First-principles data

Compound  Space group  Method  Density [g/cm³]  Energy above competing phases [meV/atom]
NaTl2Cl3  Cmmm  DFT-r2SCAN  5.18  26